First-principles data

At the PBEsol level, Ba$_4$SnGe$_3$O$_{12}$ [P1] (+1% (001) biaxial strain) shows a cell volume per atom of 17.2 A^3/atom.